Calculated properties

| Crystal | Symmetry | expt. | Functional | Remark | E_form [eV per atom] |
|---|---|---|---|---|---|
| InAuO2 | P63/mmc | - | SCAN | - | -1.19 |
| Mg2Hf2AsP3 | Pm | - | HSE06 hybrid DFT | - | -1.00 |
| NaSrAlF6 | P312 | - | SCAN | doubtful: it includes the strain energy of another functional's geometry | -3.79 |
| LaHgSi | I4_1md | - | rMS-RPBEl | - | -0.59 |
| Fe8Ga | I4/mmm | - | r2SCAN meta-GGA | - | -0.04 |
| Zn2GaAl2 | I4/mmm | - | DFT (PBEsol) | - | 0.13 |
| TaSi2 | P4/nmm | TaSi2 (hexagonal, P6222): formation enthalpy = -119.2 kJ/mol | r2SCAN+SOC | - | -0.34 |
| silver tetrathiophosphate | Pmn2_1 | - | HSE06 hybrid DFT | - | -0.29 |
| FrTlInCl3 | Cmmm | - | DFT (PBEsol) | - | -1.19 |
| La4Al4SeS | C2/m | - | PBEsol+D3(BJ) | doubtful: it includes the strain energy of another functional's geometry | -1.08 |
| ScWN3 | P21/m | - | r2SCAN meta-GGA | - | -1.16 |
| Nb2V2CN3 | Pm | - | DFT (PBEsol) | - | -1.00 |
| Al8P3As4Sb | Pm | - | AM05 | - | -0.38 |
| SiGe | Pmma | - | RPA@r2SCAN | - | 0.00 |
| In3Al2As3P2 | Cm | - | r2SCAN meta-GGA | - | -0.49 |
| NaBe4As3 | P4/mmm | - | DFT-LDA | doubtful: it includes the strain energy of another functional's geometry | -0.19 |
| Ti2NbMo3N6 | R3 | - | r2SCAN+SOC | - | -1.03 |
| HgZn7S6Se2 | P3m1 | - | r2SCAN meta-GGA | - | -0.84 |
| Cs2MgSiTe4 | I-42m | - | TPSS | - | -0.77 |
| Cd2MnS3 | P6_3mc | - | vdW-DF-cx | not the ground state; doubtful: it includes the strain energy of another functional's geometry | -0.64 |
| AuGaS2 | I-42d | - | r2SCAN meta-GGA | - | -0.46 |
| Mn2RhGe | P4/mmm | - | r2SCAN+rVV10 | - | -0.37 |
| LiTlC | F-43m | - | TM | - | 0.76 |
| GeSn8C | R3m | - | MACE-MPA-0 (machine-learned potential) | - | 0.34 |